Q: What does rev-vdW-DF2 give for adsorbed CHCCCHCHCC on Rh(100)?
A: The Bader charge on the adsorbate (net) is -0.92 e, the work function change upon adsorption at one adsorbate per 1.16 nm² is -0.61 eV and the top harmonic vibrational frequency of the adsorbed species is 3123 cm^-1.